First-principles data

| compound | space group | system | theory | remark | substitutional energy [eV] |
|---|---|---|---|---|---|
| Sn2Si4C5Ge | Pm | In substituting for Sn (4-fold site), 1 in 4 | DFT (LDA) | doubtful: it includes the strain energy of another functional's geometry | -0.28 |
| magnesium scandium selenide | I4$_1$/amd, tetragonal | Bi atom occupying a Mg lattice site, 1 in every 4 substituted | DFT (LDA) | - | 3.13 |
| CoNiSi$_4$ | P4/mmm, tetragonal | Pt atom occupying a Ni lattice site, 1 in every 4 substituted | DFT (PBEsol) | - | 0.25 |
| Ba$_2$O$_6$TiZr | Pmm2, orthorhombic | vanadium atom occupying a Ti lattice site, 1 in every 4 substituted | DFT (PBEsol) | - | 2.45 |